DFT results

PBEsol run on YRu4P2 in P4_2/mnm, No. 136, (001)-oriented surface, 5.6 Å thin film finished: electronic density of states near the Fermi level (within about 0.2 eV) = 1.218 states/eV per atom
HSE06 run on W5RuIr4 in P4/mmm, No. 123 finished: computed VBM–CBM gap = 0.00 eV
r2SCAN run on terbium dodecaboride in Fm-3m, No. 225, (001)-oriented surface, 7.4 Å thin film finished: electronic density of states near the Fermi level (within about 0.2 eV) = 0.238 states/eV per atom, highest spin magnetic moment among all atomic sites = 6.066 Bohr magnetons
r2SCAN run on Ca2PdAu in Fm-3m, No. 225, (110)-oriented surface, 10.0 Å thin film finished: electronic density of states near the Fermi level (within about 0.2 eV) = 0.413 states/eV per atom
r2SCAN run on Rb2OsF2Cl4 in C2/m, No. 12, Rb_i^{0} defect, calculated in a cell of 36 atoms finished: total spin magnetic moment of the cell = 7 Bohr magnetons, highest spin magnetic moment among all atomic sites = 1.059 Bohr magnetons
PBEsol run on TlHBr2 in I4/mcm, (100) surface, 14.7 Å film finished: ionization potential = 6.01 eV
HSEsol run on Fe2PtNi in I-4m2, (100) surface, 3.7 Å film (remark: doubtful: it includes the strain energy of another functional's geometry) finished: surface energy γ = 2.22 J/m2
r2SCAN run on ScPtAgIn, (110)-oriented slab, t ≈ 12 Å, outermost Ag atoms replaced with Au finished: work function φ = 4.23 eV